## ZrNi2Be3 (Cmmm), (201) surface, no spin
DFT (r2SCAN) results
surface energy: 2.32 J/m2

## ScRh4Si2 (scandium rhodium silicide) (Pnma, no. 62), (001)-oriented surface
DFT (r2SCAN) results
surface energy: 2.02 J/m2

## CsRb2LuNb2O8 (P-3m1, no. 164), (0001)-oriented surface
DFT (r2SCAN) results
remark: may be polar
surface energy: 0.74 J/m2

## Mg3PN (Pm-3m), (100) surface
DFT (r2SCAN) results
remark: may be polar
surface energy: 1.47 J/m2